Calculated properties

At the MACE-MPA-0 (machine-learned potential) level, the (110) surface of antifluorite K2O in Fm-3m (11.2 Å film) shows a surface formation energy of 0.31 J/m2. At the rev-vdW-DF2 level, the (1 1 0) face of TaC in #216 (film thickness 3.4 Å) (remark: doubtful: it includes the strain energy of another functional's geometry) shows a surface formation energy of 2.64 J/m2. Measurements on TaC (phase not stated) find a mean surface energy of 1.29 J/m² (1373 K). At the LAK level, the (0 0 1) face of cubic ScN (film thickness 6.8 Å) shows a valence band maximum below the vacuum level of 3.76 eV. At the GGA-PBEsol level, the (110) surface of rutile TiO2 in P42/mnm (6.5 Å film) shows a surface formation energy of 0.43 J/m2. When TiO2 (rutile, P42/mnm) is measured, the mean surface energy is 2.2 J/m² (surface enthalpy). According to GGA-PBEsol, MgZnSi<sub>2</sub>O<sub>6</sub> in #23 has a volume per atom of 14.1 Å³/atom. At the PET-OMat-S (machine-learned potential) level, the (1 1 0) face of PdNiAg<sub>2</sub> in #47 (film thickness 4.6 Å) shows a surface formation energy of 1.04 J/m2. According to GGA-PBEsol, a Te-for-Se substitution (TeSe) in PdSeS in #29 (1-in-8 replacement) has a lattice parameter a of 5.618 Å, a b-axis lattice constant of 7.596 Å, a cell length c of 5.725 Å, an average bond length at the dopant site (3 nearest neighbors) of 2.521 Å and a relative change in volume per atom of 1.517 %. According to GGA-PBE, the (1 0 0) face of FeSeS in #31 (film thickness 5.2 Å) (remark: doubtful) has a workfunction of 4.89 eV.